DFT results

We ran CHGNet 0.3.0 (machine-learned potential) on Se [P3121] (remark: doubtful: it includes the strain energy of another functional's geometry) and found that its total-energy difference E − E_C2/m is -179.4 meV/atom.

We ran GFN1-xTB (tight binding) on corundum-type gallium oxide and found that its total-energy difference E − E_C2/m is 115.7 meV/atom.

When zirconia [Pnma] is calculated with DFT (LDA) (remark: doubtful: it includes the strain energy of another functional's geometry), the total-energy difference E − E_C2/m is 156.4 meV/atom.